Calculated properties

- diamond cubic Si [Fd-3m], Au on Si's site next to S on Si's site, charge +1, spin 1, about C3v symmetry, nucleus: Si with 4 Si at 2.35 to 2.36 Å, 7.7 Å from the atom with the most spin, mean of 6 alike: r2SCAN on HSE06 geometries (remark: the ground state is unsure; the isotropic part lacks core polarization) isotropic ²⁹Si hyperfine parameter A_iso -4.54 MHz, silicon-29 dipolar hyperfine coupling constant (A∥ − A_iso)/2 -1.13 MHz
- 3C-SiC, Au_Si, 3C polytype, charge +1, spin 1, about C1 symmetry, nucleus: Si with 4 C at 1.87 to 1.88 Å, 1.87 Å from the atom with the most spin: HSE (remark: the ground state is unsure; the isotropic part lacks core polarization) isotropic ²⁹Si hyperfine parameter A_iso 10.4 MHz, silicon-29 dipolar hyperfine coupling constant (A∥ − A_iso)/2 0.14 MHz